First-principles data

[revPBE] Si2GeO6 (space group C222, No. 21): volume per atom = 15.0 Å³ per atom
[HSE06@PBE] GaInPAs (space group Pm, No. 6): calculated bandgap energy = 1.00 eV
[DFT-LDA] GaIn2ScO6 (space group R3, No. 146), -2.4% biaxial strain in the (0001) plane: calculated smallest valence-to-conduction band gap at the same k-point = 2.684 eV
[DFT (PBEsol)] NiAgPCl (space group R3m, No. 160): ⟨vF⟩ = 2.337 10⁵ m/s